Calculated properties

Calculations on the substitutional Ru-S pair (both on Mo sites) in Mo (Im-3m) (supercell, N_sites = 108) with DFT-r2SCAN (remark: this method missed its lab check on indium's pairs in Cu and Ag) yield a binding energy (of the most stable configuration found, positive if they attract) of 0.375 eV.
Calculations on the substitutional Ti-S pair (both on Ru sites) in Ru (P6_3/mmc) (96-site supercell, pair separation 3.75 Å, lattice-site separation 4.27 Å, 3 common host neighbors) with PBEsol on rescaled r2SCAN geometries (remark: the same calculation in r2SCAN missed its lab check on indium's pairs in Cu and Ag) yield a binding energy (positive if they attract) of -0.054 eV.
With RPBE on rescaled r2SCAN geometries, we obtain for the Co-B pair (Co on Cu's site and interstitial B) in Cu (Fm-3m) (108-site supercell, 1.83 Å apart, sharing 4 host neighbours, B beside 5 Cu) (remark: not checked against measurements; the lone B has another site of nearly the same energy; the functionals find different magnetic states) a binding energy (positive if they attract) of 0.682 eV.